HISS gives H_i–P_Si in 4H-SiC (Si(h) site, total magnetization 1 μ_B (q = +1) and 0 μ_B (q = 0), metastable structure at q = 0) (remark: one charge is never the lowest (negative U); such values missed their lab check) a relaxation energy in charge state +1, from the equilibrium geometry of charge state 0 of 0.60 eV, a Huang–Rhys factor in charge state +1, starting from the geometry of charge state 0 of 11, a ħω_eff, charge state q = +1, along the +1/0 configuration coordinate of 51 meV, a relaxation energy in charge state 0, from the equilibrium geometry of charge state +1 of 0.58 eV, a Huang–Rhys factor in charge state 0, starting from the geometry of charge state +1 of 8.4 and a ħω_eff, charge state q = 0, along the +1/0 configuration coordinate of 63 meV.
RPBE//PBE0-D3(BJ) gives the gas-phase reaction HCOOH → HCO + OH (remark: not checked against measurements) a ΔH_rxn at 298 K of 431.1 kJ mol⁻¹.
r²SCAN predicts that Ti on Si's site in a stack of amorphous SiO2 between Mo(110) electrodes with 1.8 more O per nm² (2.5 Å from the electrode's outer plane at interface 1, at a site bonded to 4 O, 8.9×10¹³ per cm²) (remark: one site in one model; includes another atom's leaving its site; includes a wider rearrangement of the stack; only its sign was checked against measurements) has a shift of the metal/oxide barrier for electrons (positive toward higher effective work function) of 0.17 eV.
r2SCAN+rVV10 predicts that the reaction O-H* + Ru(PhEt)(Et-chd) → O-Ru(PhEt)(Et-chd·H)* (Ru(PhEt)(Et-chd) = (1-ethyl-1,4-cyclohexadiene)(ethylbenzene)ruthenium) on amorphous WO3 with 4.1 OH per nm² (a model of tungsten's native oxide) (1.46 nm² cell) (remark: this method missed its lab check on barriers; a higher saddle may lie on the way; a lower path may exist; one patch of a glass that a learned potential made) has an apparent barrier (transition state vs. separated reactants) of 0.06 eV.
r²SCAN gives an ordered alloy with Y on 1 of 8 Al sites in AlN (P63mc) (wurtzite structure, neutral Al7YN8 cell of symmetry P3m1, in tension along [0001], other stresses relaxed) an ε_trans (⊥ load, ⊥ [2-1-10]) at ε_axial = +1% of -0.2 %, an ε_trans (⊥ load, ⊥ [2-1-10]) at ε_axial = +2.5% of -0.6 %, an ε_trans (⊥ load, ⊥ [2-1-10]) at ε_axial = +5% of -1.0 %, an ε_trans (⊥ load, ⊥ [2-1-10]) at ε_axial = +7.5% of -1.5 %, an ε_trans (⊥ load, ⊥ [2-1-10]) at ε_axial = +10% of -1.8 % and an ε_trans (⊥ load, ⊥ [2-1-10]) at ε_axial = +12.5% of -2.1 %.
r²SCAN gives H at the (10-11)[1-210] symmetric tilt grain boundary in hcp Ru (interstitial, 1.52 solute atoms per nm²) a shortest H–Ru interatomic distance of 1.92 angstrom, a QTAIM (Bader) atomic charge of the H solute of -0.23 e and a grain boundary expansion relative to the clean boundary, measured along the boundary normal of 0.02 angstrom.
B2GP-PLYP-D3(BJ)//ωB97X-D3(BJ) gives the gas-phase dissociative ionization e⁻ + ZrCp(OH)2 → ZrCp(OH)⁺ + OH + 2 e⁻ (remark: not checked against measurements) a thermochemical reaction threshold ΔE(0 K) of 11.26 eV.
PBEsol ΔSCF on r2SCAN geometries predicts that As on Si's site next to a vacancy of Si in α-quartz SiO2 (P3221) (charge -3, atom: Si with 5 O at 1.63 to 1.83 Å, 1.8 Å from the defect) (remark: such values missed their lab check; an unsure alignment; the frozen core may make Si's shifts 10 to 20% too large) has a ΔE_B(Si 2p) relative to the perfect crystal of -2.34 eV.
GGA-PBEsol predicts that wurtzite GaN with Mg on 16.7% of the cation sites and Si on 16.7% of the cation sites ((0001) film at 0% biaxial strain, one quasi-random Ga32Mg8Si8N48 cell) (remark: not checked against measurements) has a lattice constant a of 3.172 angstrom and a lattice parameter c of 5.138 angstrom.
ωB97M-V//PBE0-D3(BJ) gives the gas-phase reaction PdMe2(PMe3)2 → PdMe2(PMe3) + PMe3 (remark: not checked against measurements) a DH_298 (bond dissociation enthalpy) of 141.6 kJ mol⁻¹, a ΔG_r at 298 K and 1 bar of 82 kJ mol⁻¹, a ΔG_r at 500 K and 1 bar of 41 kJ mol⁻¹ and a ΔG_r at 700 K and 1 bar of 1 kJ mol⁻¹.
HISS gives V_N near the interface of SiO2 and Si3N4, with SiO2 on top (site in the amorphous Si3N4 film, 4.6 Å off interface 1, CN = 3 (Si)) (remark: one site in one model; the glass itself may hold the carrier; not converged with the cell's size; the same calculation in HSE06 missed its lab check) a Fermi level above the amorphous Si3N4 VBM at which charge states +2 and +1 have equal formation energy of 0.73 eV and a Fermi level above the amorphous Si3N4 VBM at which charge states -2 and -3 have equal formation energy of 4.78 eV.
GGA-PBEsol predicts that ZrO2 (P42/nmc) (tetragonal structure, in shear on (011) along [100], other stresses relaxed) has a τ_true(γ = 5.2%) of -0.16 GPa and a τ_true(γ = 7%) of -3.09 GPa.
r2SCAN+rVV10 gives a free-standing (010) film of 6 cation layers cut from monoclinic (P21/c) Hf0.5Zr0.5O2 (Hf and Zr in alternate planes, with 2 NH3 taken up on each face per 27 Å² cell) (remark: not checked against measurements; sensitive to the arrangement of H) a mean bond length of oxygen with 3 cation neighbours on the face of lower vacuum level E_vac of 2.14 angstrom, an average net charge from Bader partitioning for oxygen bonded to 3 cations at the surface with the lower vacuum energy level of -1.33 e, an avg. bond length of OH bound to 2 cations (lower-E_vac face) of 2.19 angstrom and a mean QTAIM charge of OH bonded to 2 cations at the surface with the lower vacuum energy level of -0.72 e.
RPBE//rev-vdW-DF2 predicts that the surface reaction CH3C(O)CHO_ads → CH3C(O)CO_ads + H_ads on single-crystal Cu(111) (remark: not checked against measurements) has a reaction energy with each species adsorbed separately of 0.35 eV.
LAK + Boltzmann transport predicts that Si-terminated C54 TiSi2(010) with a flat, clean surface (cut with its top layer 0.72 Å above the next (Ti) layer, primitive surface cell, with a the shortest axis and c the longest) (remark: the same calculation in r2SCAN missed its lab check on pure metals; the bare face reconstructs in a wider cell) has a 1 − p, with p the Fuchs specularity parameter (0 for specular reflection) of 0.265, a surface-scattering contribution to the resistivity–thickness product per surface, thick-film limit, averaged over current directions of 5.14 μΩ cm nm, a dρ/d(1/t) per surface in the thick-film limit, J ∥ [100] of 1.76 μΩ cm nm, a dρ/d(1/t) per surface in the thick-film limit, J ∥ [001] of 8.59 μΩ cm nm, a degree of diffuse electron scattering 1 - p without relaxation (0 when purely specular) of 0.187 and a surface-scattering contribution to the resistivity–thickness product per surface, thick-film limit, for fully diffuse scattering (p = 0) of 19.37 μΩ cm nm.
harmonic transition-state theory on r2SCAN+rVV10//rev-vdW-DF2 predicts that the reaction Ti(N(CH3)2)2* → Ti(N(CH3)2)* + N(CH3)2* on Al-terminated Al3Ti(110) (remark: the same calculation in rev-vdW-DF2 missed its lab check on barriers; may include the slab's own magnetism) has a log10 k_fwd (s⁻¹) at 200 °C of 1.2, a log10 k_fwd (s⁻¹) at 300 °C of 3.2 and a log10 k_fwd (s⁻¹) at 400 °C of 4.6.
ωB97M-V//ωB97X-D3(BJ) gives gaseous PbO (name: lead monoxide) a Pb 6p component of the MO hosting the attached electron after geometry relaxation of the anion of 81 %, an O 2p component of the MO hosting the attached electron after geometry relaxation of the anion of 14 %, a contribution from outside the free atoms' occupied shells to the extra electron's orbital in the optimised anion of 5 % and a r_rms of the extra electron's orbital in the relaxed anion of 2.4 angstrom.
ωB97M-V//ωB97X-D3(BJ) gives F atom loss from gas-phase SrF2⁻ to give SrF⁻ (remark: not checked against measurements) a dissociation energy at 0 K of 5.62 eV.
DFT-LDA gives a parallel bilayer of WSi2N4 on MoSi2N4 in AbBcBbA CaAbAaC stacking (sites lettered from the bottom, anions in capitals, strained to a common lattice) (remark: not checked against measurements) a valence-band maximum (VBM) vs. vacuum above the slab of -5.355 eV and an E_CBM w.r.t. the vacuum above the top surface of -3.964 eV.
HSE06 ΔSCF on r2SCAN+rVV10 geometries predicts that an I atom (in HfI3; bonded to Hf, and to Al of the surface; one of 3 alike) of reacted HfI4 (split into HfI3 (on Al and O) and I (on Al)) on pristine α-Al2O3(0001) (adsorption density 0.73 nm⁻²) (remark: its lab check passed, but had no case like this; other products may be lower) has an I 3d5/2 binding energy (referenced to the vacuum level of the adsorbate-free surface, calibrated to one measured line) of 625.71 eV.
r2SCAN+rVV10 predicts that monoclinic (P21/c) ZrO2 with Gd on 6.25% of the cation sites, Ga on 6.25% of the cation sites and compensating vacancies on 3.12% of the O sites (stress-free, one quasi-random Zr28Gd2Ga2O62 cell) has a beta angle of the monoclinic unit cell of 98.5 deg and a cell volume normalized per cation site of 35.18 Å³.
rev-vdW-DF2 gives an ordered monolayer of the alkyne C14H26 (R-C≡CH → RCC* + ½ H2, R = dodecyl) on clean W(110) single-crystal surface (4.04 molecules/nm², 2 per cell) a number of tail bonds in the gauche conformation of 0 per cell, an average number of bonds to the surface of 6 per molecule and an average length of the bonds between the molecule's carbon and surface tungsten of 2.22 angstrom.
optB88-vdW//rev-vdW-DF2 gives SiH2CH3(ads) → SiHCH3(ads) + H(ads) on Si-terminated IrSi(011) (axes b < a < c) (remark: not checked against measurements) a reaction energy with each species adsorbed separately of -0.23 eV.
r2SCAN+rVV10 gives the reaction Hf-O + HF → Hf-F + H-O of one molecule with one Hf-O bond in amorphous HfO2 network (at one 2.17 Å bond picked as typical, with the attacked Hf bonded to 7 O, and the leaving O to 4 Hf at angles of 101°, 106° and 130° to the bond, before the molecule comes) (remark: a learned potential made the glass) a partial charge of the attacked hafnium from Bader analysis of 2.66 e and a Bader charge q(O) of the leaving atom of -1.31 e.